Calculated properties

Q: What does DFT (r2SCAN) give for tetragonal Zn2MgS3 in I-4m2 (at p = 1 GPa)?
A: The relative volume variation is -1.324 %.

Q: What does MACE-MPA-0 (machine-learned potential) give for tetragonal NiIrSrB2 in I-4m2?
A: The elastic constant C44 is 28.02 GPa, the Poisson's ratio νH in the Hill approximation is 0.276, the speed of sound (longitudinal, polycrystalline) is 4.380 km/s, the shear sound speed (polycrystalline) is 2.435 km/s and the θD from elastic constants is 323.8 K.